{"formula": "a Si dangling bond (backed by three O) near the interface of SiO2 on the polar faces of 4H-SiC", "case": "4.6 Å into the amorphous SiO2 from interface 1, the Si face, (0001), of 4H-SiC against SiO2, total charge 0, reaction: Si• + H2O → Si-OH + H", "xc": "RPBE + transition-state theory with a kT/h prefactor", "remark": "one path at one site in one model; a higher saddle may be missing; more than one step, with one saddle converged; not checked against measurements", "log10 of the zero-point-energy-corrected forward reaction frequency in Hz (s⁻¹) at 125 °C": 8.2, "log10 of the zero-point-energy-corrected forward reaction frequency in Hz (s⁻¹) at 400 °C": 10.3, "log10 of the backward rate constant in s⁻¹, including ZPE correction, at 125 °C": 2.0, "log10 of the backward rate constant in s⁻¹, including ZPE correction, at 400 °C": 6.7}
{"formula": "dangling bond of O3≡Si• type near the SiO2/Si0.75Ge0.25(001) interface (Si0.75Ge0.25 strained to Si)", "case": "3.6 Å into the amorphous SiO2 from interface 2, total charge 0, reaction: Si• + HCl → Si-Cl + H", "xc": "HSE06 + transition-state theory with a kT/h prefactor", "remark": "one path at one site in one model; the released atom ends up bonded, not free; an end point may not be fully relaxed; not checked against measurements", "log10 of the zero-point-energy-corrected forward reaction frequency in Hz (s⁻¹) at 125 °C": 7.0, "log10 of the zero-point-energy-corrected forward reaction frequency in Hz (s⁻¹) at 400 °C": 9.6, "log10 of the backward rate constant in s⁻¹, including ZPE correction, at 125 °C": -7.9, "log10 of the backward rate constant in s⁻¹, including ZPE correction, at 400 °C": 0.8}
{"formula": "an O vacancy near the interface of monoclinic HfO2(001) on amorphous SiO2", "case": "0.6 Å into the amorphous SiO2 from interface 1, total charge +1, reaction: H in the O vacancy → the vacancy + H on a nearby anion", "xc": "HISS + transition-state theory with a kT/h prefactor", "remark": "one path at one site in one model; not checked against measurements", "log10 of the zero-point-energy-corrected forward reaction frequency in Hz (s⁻¹) at 125 °C": -15.9, "log10 of the zero-point-energy-corrected forward reaction frequency in Hz (s⁻¹) at 400 °C": -3.9, "log10 of the backward rate constant in s⁻¹, including ZPE correction, at 125 °C": 2.3, "log10 of the backward rate constant in s⁻¹, including ZPE correction, at 400 °C": 6.9}
{"formula": "•Ge≡O3 defect near the GeO2/Ge(111) interface", "case": "5.9 Å into the amorphous GeO2 from interface 2, total charge 0, reaction: Ge• + H2 → Ge-H + H", "xc": "r2SCAN + transition-state theory with a kT/h prefactor", "remark": "one path at one site in one model; not checked against measurements", "log10 of the zero-point-energy-corrected forward reaction frequency in Hz (s⁻¹) at 125 °C": 0.4, "log10 of the zero-point-energy-corrected forward reaction frequency in Hz (s⁻¹) at 400 °C": 5.8}
{"formula": "non-defect O atom near the interface of a-InGaZn4O7 with an a-Al2O3 overlayer", "case": "1.9 Å into the amorphous Al2O3 from interface 1, total charge +1, reaction: O-H → H on another O, sought towards the channel's middle", "xc": "HSE06 + transition-state theory with a kT/h prefactor", "remark": "one path at one site in one model; not checked against measurements", "log10 of the zero-point-energy-corrected forward reaction frequency in Hz (s⁻¹) at 125 °C": -5.8, "log10 of the zero-point-energy-corrected forward reaction frequency in Hz (s⁻¹) at 400 °C": 2.1}
{"formula": "Si dangling bond with three Si back-bonds in the near-interface region of Si(001) covered by SiO2", "case": "0.7 Å into the Si from interface 2, total charge 0, reaction: Si• + H2 → Si-H + H", "xc": "HSE06 + transition-state theory with a kT/h prefactor", "remark": "one path at one site in one model; the released atom ends up bonded, not free; an end point may not be fully relaxed; more than one step, with one saddle converged; this method missed its lab check", "log10 of the zero-point-energy-corrected forward reaction frequency in Hz (s⁻¹) at 125 °C": -0.5, "log10 of the zero-point-energy-corrected forward reaction frequency in Hz (s⁻¹) at 400 °C": 5.2}
{"formula": "a regular O atom near the interface of amorphous SiO2 on amorphous InGaZnO4", "case": "0.3 Å into the amorphous SiO2 from interface 1, total charge +1, reaction: O-H → H on another O, sought towards the channel's middle", "xc": "r2SCAN + transition-state theory with a kT/h prefactor", "remark": "one path at one site in one model; not checked against measurements", "log10 of the zero-point-energy-corrected forward reaction frequency in Hz (s⁻¹) at 125 °C": 7.6, "log10 of the zero-point-energy-corrected forward reaction frequency in Hz (s⁻¹) at 400 °C": 10.0, "log10 of the backward rate constant in s⁻¹, including ZPE correction, at 125 °C": 1.6, "log10 of the backward rate constant in s⁻¹, including ZPE correction, at 400 °C": 6.4}
{"formula": "Si dangling bond with two Ge back bonds and one Si back bond near the interface between a HfO2/SiO2 stack and Si0.75Ge0.25(001) strained to the Si lattice constant", "case": "0.6 Å into the Si0.75Ge0.25 from interface 4, the lower (001) face of Si0.75Ge0.25 against SiO2, total charge 0, reaction: Si-H → bare Si + H in a nearby bond", "xc": "HSE06 + transition-state theory with a kT/h prefactor", "remark": "one path at one site in one model; this method missed its lab check", "log10 of the zero-point-energy-corrected forward reaction frequency in Hz (s⁻¹) at 125 °C": -18.6, "log10 of the zero-point-energy-corrected forward reaction frequency in Hz (s⁻¹) at 400 °C": -5.5, "log10 of the backward rate constant in s⁻¹, including ZPE correction, at 125 °C": 3.2, "log10 of the backward rate constant in s⁻¹, including ZPE correction, at 400 °C": 7.4}
{"formula": "Si_2O≡Si dangling bond near the interface in Si(001)/SiO2/HfO2", "case": "0.5 Å into the Si from interface 4, the lower (001) face of Si against SiO2, total charge 0, reaction: Si-H + H′2 → Si-H′ + HH′", "xc": "HISS + transition-state theory with a kT/h prefactor", "remark": "one path at one site in one model; the reactants have a lower arrangement; the same calculation in HSE06 missed its lab check", "log10 of the zero-point-energy-corrected forward reaction frequency in Hz (s⁻¹) at 125 °C": -9.3, "log10 of the zero-point-energy-corrected forward reaction frequency in Hz (s⁻¹) at 400 °C": 0.0}
{"formula": "•Si≡N3 defect near the interface of Si3N4 on polar-face GaN", "case": "5.1 Å into the amorphous Si3N4 from interface 2, the N face, (000-1), of GaN against Si3N4, total charge 0, reaction: Si• + H2 → Si-H + H", "xc": "r2SCAN+rVV10 + transition-state theory with a kT/h prefactor", "remark": "one path at one site in one model; not checked against measurements", "log10 of the zero-point-energy-corrected forward reaction frequency in Hz (s⁻¹) at 125 °C": 9.7, "log10 of the zero-point-energy-corrected forward reaction frequency in Hz (s⁻¹) at 400 °C": 11.2}
{"formula": "an O vacancy near the interface of amorphous SiO2 on monolayer MoS2", "case": "2.5 Å into the amorphous SiO2 from interface 1, total charge 0, reaction: Si-Si + H2 → Si-H + H-Si", "xc": "HSE06+D3(BJ) + transition-state theory with a kT/h prefactor", "remark": "one path at one site in one model; an end point may not be fully relaxed; not checked against measurements", "log10 of the zero-point-energy-corrected forward reaction frequency in Hz (s⁻¹) at 125 °C": -12.5, "log10 of the zero-point-energy-corrected forward reaction frequency in Hz (s⁻¹) at 400 °C": -1.9, "log10 of the backward rate constant in s⁻¹, including ZPE correction, at 125 °C": -30.5, "log10 of the backward rate constant in s⁻¹, including ZPE correction, at 400 °C": -12.5}
{"formula": "regular Hf-O bonding site near the all-amorphous interface of HfO2 on InGa3Zn2O8", "case": "1.7 Å into the amorphous HfO2 from interface 1, total charge 0, reaction: Hf-O + H2 → Hf-H + H-O", "xc": "RPBE + transition-state theory with a kT/h prefactor", "remark": "one path at one site in one model; not checked against measurements", "log10 of the zero-point-energy-corrected forward reaction frequency in Hz (s⁻¹) at 125 °C": -3.1, "log10 of the zero-point-energy-corrected forward reaction frequency in Hz (s⁻¹) at 400 °C": 3.7, "log10 of the backward rate constant in s⁻¹, including ZPE correction, at 125 °C": 6.1, "log10 of the backward rate constant in s⁻¹, including ZPE correction, at 400 °C": 9.1}